Simulation summary

Compound & Case & Functional & Remark & Result \\
\hline
fluorinated anatase TiO$_2$(101) at 10.3 F/nm² & reaction Ti(acac)3* + F* + Hacac(g) → Ti(acac)4* + HF(g) at a top Ti atom (originally bonded to 4 O and 2 F), 1.16 nm² cell & r²SCAN+rVV10 & not checked against measurements; a state may be metastable; crowded by its periodic images & energy of reaction for ligand uptake 0.81 eV \\
gaseous ZrCl3(NEt2)⁻ & doublet, anion of: trichloro(diethylamido)zirconium & ωB97X-D3(BJ) & - & Hirshfeld charge on Zr 0.36 e; lowest net atomic charge on Cl from Hirshfeld population analysis -0.37 e; most positive Cl net atomic charge by Hirshfeld partitioning -0.36 e; stockholder (Hirshfeld) charge of the diethylamido ligand -0.28 e; unpaired spin population on zirconium from Hirshfeld analysis 0.81; Hirshfeld N$_α$ − N$_β$ for each Cl atom 0.04 \\
gallium nitride (GaN) & Pt$_{i}$ migration, path: the lowest for long-range travel within one plane, charge 0 & DFT-PBEsol & not checked against measurements & migration barrier 1.08 eV; migration volume ΔV$_m$ = ∂E$_m$/∂P 0.9 Å³; strain derivative of the migration barrier for biaxial strain in the (001) plane (tensile positive) -44 meV/%; minimum strain derivative of the migration barrier over orientations, uniaxial stress along [100] (tensile strain positive) -54 meV/%; max. dE_m/dε over orientations (uniaxial stress ∥ [100], tensile ε > 0) 63 meV/% \\
Ne + W system (two neutral atoms in free space) & lowest electronic state found, relative to the separate atoms & scalar-relativistic r²SCAN & not checked against measurements; lacks spin-orbit coupling, which matters here & interaction energy ΔE$_{int}$ at 2.4 Å 0.418 eV; interaction energy ΔE$_{int}$ at 2.6 Å 0.217 eV; interaction energy ΔE$_{int}$ at 2.8 Å 0.108 eV; interaction energy ΔE$_{int}$ at 3 Å 0.049 eV \\
NO adsorbed on Al-terminated θ-CuAl$_2$(001) & 1.46 nm² cell & RPBE//rev-vdW-DF2 & not checked against measurements; at best metastable in rev-vdW-DF2 & mean adsorption energy (per adsorbate, negative for favorable adsorption) at a surface density of 0.7 nm⁻² -2.67 eV \\
sapphire (aluminum oxide) & pair made of hydrogen in an interstitial position and hydrogen in an interstitial position (H$_{i}$–H$_{i}$), charge +1, spin 1/2, about C1 symmetry, nucleus: O with 4 Al at 1.87 to 2.01 Å and 1 H at 1.94 Å, 1.94 Å from the atom with the most spin & r²SCAN on HSE06 geometries & this charge is never the stable one; in a test radical the isotropic part was over 25% off the all-electron value & isotropic ¹⁷O hyperfine constant A$_{iso}$ -34.9 MHz; electron–nuclear dipolar coupling constant T for ¹⁷O (A∥ = A$_{iso}$ + 2T) -10.6 MHz \\
B/P co-doped amorphous silica (3 B and 2 P per 14 Si, Si$_{28}$B$_6$P$_4$O$_{75}$ supercell) & reaction B-O + H2 → B-H + H-O of one molecule with one B-O bond, at one 1.36 Å bond picked for a low product, with the attacked B bonded to 3 O, and the leaving O to 1 B and 1 Si at an angle of 149° to the bond, in the product & r²SCAN+rVV10 & the glass is a bond-switching model; other bonds change too & q$_{Bader}$(attacked B) 2.22 e; net Bader charge on the departing O -1.48 e; net Bader charge on the reacting molecule's attacking H -0.60 e; partial charge (Bader) on the transferred H 0.66 e \\
c-boron phosphide & tungsten substitutional on boron (W$_{B}$), with the pure elements as reservoirs & rev-vdW-DF2 with HSE06 band edges & not converged with the cell's size; not checked against measurements & formation energy with the Fermi level at midgap 5.98 eV; thermodynamically stable charge state at E$_F$ = E$_{VBM}$ + E$_g$/2 0.00 e \\